Q: What does HSE06@PBE give for a sheet of Bi3SbTe6?
A: The electron affinity is 4.09 eV.

Task: estimate the r²SCAN result for the (100) surface of SiGeN2O (space group P21) (19.1 Å film).
Answer: electron affinity 3.34 eV

Task: estimate the GGA-PBEsol result for the (110) surface of HfTiO4 (space group Pmc21) (10.7 Å film).
Answer: electron affinity 4.24 eV

Task: estimate the GGA-PBE result for the (11-20) surface of In3Ga2P4As (space group R3m) (6.2 Å film).
Answer: electron affinity 4.59 eV

Q: What does PBE+D3(BJ) give for a sheet of InGaS2 (space group P-3m1) (1 layer) (remark: doubtful)?
A: The electron affinity is 4.55 eV.

Q: What does DFT-LDA give for the Ge-III (001) surface (hydrogen-terminated film, 8.8 Å thick)?
A: The electron affinity is 3.39 eV.

Task: estimate the GGA-PBEsol result for the ordered Sn<sub>0.5</sub>Ge<sub>0.5</sub> (100) surface (space group Pmm2) (hydrogen-terminated film, 6.6 Å thick).
Answer: electron affinity 3.62 eV

Q: What does BLYP give for the ordered Mg<sub>0.5</sub>Zn<sub>0.5</sub>O (11-20) surface (space group P3m1) (6.6 Å thick film)?
A: The electron affinity is 3.43 eV.

Q: What does HSE06@PBE give for the SnGe<sub>2</sub>SeTe<sub>2</sub> (11-20) surface (space group P3m1) (4.2 Å thick film)?
A: The electron affinity is 3.80 eV.

Task: estimate the PBE+D4 result for the (11-20) surface of BAlAsBi (space group R3m) (7.9 Å film).
Answer: electron affinity 4.17 eV

Q: What does revPBE+D3(BJ) give for a sheet of MgPb<sub>3</sub>I<sub>8</sub> (space group P2/m) (layer number N = 1)?
A: The electron affinity is 3.12 eV.

Q: What does GGA-PBEsol give for the ordered Na<sub>0.5</sub>Li<sub>0.5</sub>S (010) surface (space group C2/m) (4.6 Å thick film)?
A: The electron affinity is 3.39 eV.

Q: What does rSCAN give for the InVC<sub>2</sub> (11-20) surface (space group R3m) (10.2 Å thick film)?
A: The electron affinity is 3.86 eV.

Q: What does GGA-PBE give for the chalcopyrite CuInSe<sub>2</sub> (110) surface (space group I-42d) (4.2 Å thick film)?
A: The electron affinity is 4.09 eV.
Measurements on CuInSe2 (I-42d) find an electron affinity of 4.58 eV.

Task: estimate the HSE03 result for the Hg<sub>2</sub>MgS<sub>2</sub>Se (100) surface (space group I-4m2) (6.3 Å thick film).
Answer: electron affinity 4.13 eV

Task: estimate the HSE06@PBE result for the ordered In<sub>0.5</sub>Al<sub>0.5</sub>P<sub>0.5</sub>As<sub>0.5</sub> (11-20) surface (space group R3m) (10.3 Å thick film).
Answer: electron affinity 4.01 eV